Calculated properties

| Crystal | Space group | Method | Remark | ΔEf [eV per atom] |
|---|---|---|---|---|
| Sr₂SnH₈ | C2/m | MS2 | doubtful: it includes the strain energy of another functional's geometry | -0.22 |